Simulation summary

With DFT (r2SCAN), we obtain for the Cu-B pair (Cu on Mo's site and interstitial B) in molybdenum (space group Im-3m) (108-site supercell) (remark: not checked against measurements; the interaction reaches far, so further shells and periodic images may matter; only an order of magnitude, with no vibrational entropy) an equilibrium log₁₀[c_pair/(c_1 c_2)] in dilute solution at 100 °C (c_1 and c_2 for unpaired atoms, all concentrations per host atom) of 14.5 and an equilibrium log₁₀[c_pair/(c_1 c_2)] in dilute solution at 400 °C (c_1 and c_2 for unpaired atoms, all concentrations per host atom) of 8.2.

With RPBE on rescaled r2SCAN geometries, we obtain for the Ni-B pair (Ni on Cu's site and interstitial B) in copper (space group Fm-3m) (108-site supercell) (remark: not checked against measurements; the lone B has another site of nearly the same energy; only an order of magnitude, with no vibrational entropy) an equilibrium log₁₀[c_pair/(c_1 c_2)] in dilute solution at 100 °C (c_1 and c_2 for unpaired atoms, all concentrations per host atom) of 6.7 and an equilibrium log₁₀[c_pair/(c_1 c_2)] in dilute solution at 400 °C (c_1 and c_2 for unpaired atoms, all concentrations per host atom) of 4.1.

With DFT (r2SCAN), we obtain for the H-S pair (interstitial H and S on Ru's site) in elemental ruthenium (space group P6_3/mmc) (96-site supercell) (remark: not checked against measurements; only an order of magnitude, with no vibrational entropy) an equilibrium log₁₀[c_pair/(c_1 c_2)] in dilute solution at 100 °C (c_1 and c_2 for unpaired atoms, all concentrations per host atom) of 4.0 and an equilibrium log₁₀[c_pair/(c_1 c_2)] in dilute solution at 400 °C (c_1 and c_2 for unpaired atoms, all concentrations per host atom) of 2.5.